First-principles data

| Compound | Space group | System | Theory | Remark | Substitution energy E_sub [eV] |
|---|---|---|---|---|---|
| ordered SnSSe0.5Te0.5 | P3m1, trigonal | antimony replacing tellurium, (0001) biaxial strain ε_∥ = -2% (ordered-cell indexing), 1 of 4 sublattice sites | LDA | - | 0.2 |
| Se4TaW | P-6m2, hexagonal | niobium replacing tantalum, 1 out of 4 | optB88-vdW | - | -0.1 |
| ordered In0.5Al0.5P0.5As0.5 | Pm, monoclinic | magnesium replacing indium (site 2 of 3), 1 out of 6 | PBEsol | - | 0.1 |
| LaRu2Si2 | I4/mmm, tetragonal | nickel replacing silicon, 1 out of 10 | SevenNet-0 (machine-learned potential) | - | 2.2 |
| chalcopyrite copper thiogallate | - | lead replacing copper, 1 out of 8 | PBEsol | doubtful | 2.7 |
| C3Ge2Si | Cm, monoclinic | antimony replacing germanium (3-fold site), 1 out of 12 | LDA | doubtful: it includes the strain energy of another functional's geometry | 2.0 |
| 2H-SnS2 | P-3m1 | Sb substituting for Sn, 1 in 9 | PBE+D3(BJ) | - | 1.1 |
| HfSe6TaZr | - | antimony replacing selenium (next to 2 Ta and 1 Zr) in a sheet, 1 out of 18 | MACE-MPA-0 (machine-learned potential) | - | 1.8 |
| ordered GaSe0.5S0.5 | R3m, rhombohedral | arsenic replacing sulfur (site 1 of 2), 1 out of 8 | LDA | doubtful: it includes the strain energy of another functional's geometry | 1.8 |
| Al2C3Zr5 | R-3m, rhombohedral | nitrogen replacing carbon (site 1 of 2), 1 out of 9 | LDA | doubtful: it includes the strain energy of another functional's geometry | -2.9 |
| aluminum orthophosphate | I-4, tetragonal | silicon replacing aluminum, 1 out of 5 | PET-OMat-S (machine-learned potential) | - | 2.9 |
| AlGa2P3 | P3m1, trigonal | tin replacing gallium (site 2 of 2), 1 out of 8 | LAK | doubtful: it includes the strain energy of another functional's geometry | 2.4 |
| CaZn2Sb2 | P-3m1 | In substituting for Zn, 1 in 12 | r2SCAN | - | 0.8 |
| disodium metasilicate | Cmc21, orthorhombic | chlorine replacing oxygen (4-fold site), 1 out of 18 | SevenNet-0 (machine-learned potential) | - | 3.9 |
| TaRe | Cmmm | Mo substituting for Re, 1 in 16 | PBE | - | -0.1 |
| MoS2Te2Ti | P-6m2, hexagonal | phosphorus replacing tellurium, 1 out of 8 | PET-OMat-S (machine-learned potential) | doubtful: it includes the strain energy of another functional's geometry | 0.4 |
| Si2TaTi | Immm, orthorhombic | antimony replacing silicon, (010) biaxial strain ε_∥ = +1% (ordered-cell indexing), 1 of 16 sublattice sites | PBE | doubtful | 0.9 |
| hexagonal dilithium peroxide | P63/mmc, hexagonal | sulfur replacing oxygen, 1 out of 16 | revTPSS | doubtful: it includes the strain energy of another functional's geometry | 1.7 |
| pyrochlore lanthanum dititanate | - | tin replacing titanium, 1 out of 8 | WC | doubtful: it includes the strain energy of another functional's geometry | 4.7 |
| Ga2NP | R3m, rhombohedral | carbon replacing phosphorus, 1 out of 7 | PET-MAD-S 1.6 (machine-learned potential) | - | 1.3 |
| Al3As2Sb | Imm2, orthorhombic | selenium replacing antimony, 1 out of 5 | PBEsol | - | -0.3 |
| ordered W0.5Mo0.5S0.75Se1.25 | P3m1, trigonal | scandium replacing tungsten (next to 6 Se), 1 out of 6 | revPBE | doubtful: it includes the strain energy of another functional's geometry | -0.6 |
| ordered AlP0.75Sb0.25 | P1, triclinic | silicon replacing phosphorus (site 2 of 3), 1 out of 12 | r2SCAN+D3(BJ) | doubtful: it includes the strain energy of another functional's geometry | 2.4 |
| 4H-carborundum | - | gallium replacing silicon (site 2 of 2), 1 out of 16 | MS2 | doubtful: it includes the strain energy of another functional's geometry | 2.7 |